First-principles data

Compound  System  Method  Remark  Result
2×1-reconstructed silicon (100) surface with each dimer capped by one NH₂ and one H, every NH₂ at the same end along the row  reaction N-H* + AlMe2(OiPr) → N-AlMe(OiPr)* + CH4 (first ligand exchange), 1.18 nm² cell  HSE06-D3(BJ)//r2SCAN+rVV10  not checked against measurements  adsorption energy before reaction (negative if bound) -1.65 eV; reaction energy (from the separated reactants to the separated products) -1.41 eV; reaction energy (from the separated reactants to the separated products, at the best site found) -2.25 eV; reaction energy (from the separated reactants to the adsorbed products, before desorption) -1.64 eV; desorption energy of the gaseous product 0.22 eV
amorphous SiO₂ surface with 1.4 free OH/nm²  etch step (*O)3SiF + HCl(g) → (*O)2SiClF + *OH (HCl breaking the Si-O back bond), at the Si that starts bonded to F at 1.58, O at 1.62, O at 1.64 and O at 1.66 Å, whose 1.66 Å bond breaks, 1.45 nm² cell  RPBE//r2SCAN+rVV10  not checked against measurements; one patch of a glass that a learned potential made; one site of one small amorphous model; the surface is metastable, as it has a lower form  adsorption energy before reaction (negative if bound) 0.01 eV; reaction energy (from the separated reactants to the product) -0.38 eV; reaction energy (from the separated reactants to the product, at the best site found) -0.66 eV